Task: estimate the r²SCAN result for Vac_Al in sapphire (aluminum oxide) (spin magnetic moments of 2 and 1 μB in charge states -1 and -2, respectively, metastable in charge state -1) (remark: less sure for a partly filled level; such barriers missed their lab check, and real ones can be far lower).
Answer: Marcus-theory energy barrier to hole capture, initial charge -2 0.07 eV